Computed values

When Ba2SrTi3O9 (space group Cmmm) (-2% biaxial strain in the (001) plane) is calculated with rigid-ion Morse (force field), the volume is 12.4 Å³/atom.
When B2 CoAl (space group No. 221) (biaxial ε_∥ = -1%, (001) plane) is calculated with DFT (PBE), the lowest optical phonon at the zone centre (negative if imaginary) is 333.3 cm⁻¹.
When SbNiO3 (space group No. 167) is calculated with DFT (PBE) (remark: doubtful: it includes the strain energy of another functional's geometry), the energy of formation is -0.79 eV/atom.
When HgMnV3O10 (space group No. 12) is calculated with PBE+U, the lattice constant a is 23.45 Å, the lattice constant b is 3.669 Å, the lattice constant c is 9.758 Å and the β of the conventional cell is 92.60 °.
When Al4AsSb3 (space group No. 38) is calculated with DFT (PBEsol) (remark: without LO-TO splitting), the top optical phonon is 348 cm-1.
When BaAg2Se2 (space group No. 139) is calculated with PET-OMAD-S (machine-learned potential), the energy of formation is -0.86 eV/atom.
When Li2TiSiO5 (space group No. 129) is calculated with HSEsol, the calculated smallest direct gap is 5.509 eV.
When a nanosheet of GeSSe is calculated with HSE06@PBE (remark: doubtful), the electron affinity is 5.39 eV.